DFT results

| Compound | System | Theory | Remark | Result |
|---|---|---|---|---|
| amorphous SiO2 between TaN(001) electrodes with 4.0 more O per nm² | Ta atom (bonded to 6 N at 2.15 to 2.23 Å and 1 Ta at 2.73 Å; 2.3 Å into the electrode from the electrode's outer plane) in a stack | r²SCAN ΔSCF | atoms' shifts narrowly missed their lab check; one small model of the interface | Ta 4f XPS binding energy difference (solid vs. Fermi level minus gas-phase TaF<sub>5</sub> vs. vacuum level) -12.03 eV; Ta 4f core-level shift relative to the mean binding energy inside the electrode -0.21 eV |
| TaN(001)/monoclinic HfO<sub>2</sub>(001)/TaN(001) | mean line of the regular Ta atoms inside the electrode in a stack | PBEsol ΔSCF on r²SCAN geometries | one small model of the interface; the stack has a lower, rebuilt form | Ta 4f XPS binding energy difference (solid vs. Fermi level minus gas-phase TaF<sub>5</sub> vs. vacuum level) -11.50 eV |